Calculations on Hf3ZrC2S2 [P3m1, #156] with DFT (PBEsol) yield a minimum optical phonon frequency ω_min at the Γ point (imaginary modes negative) of 83.90 1/cm, a basal-plane ρ_e-ph at 300 K of 10.72 μΩ-cm, a c-axis ρ_e-ph at 300 K of 19.11 μΩ-cm, an electron-phonon coupling constant λ of 0.138 and a 300 K electron mean free path of 24.17 nm.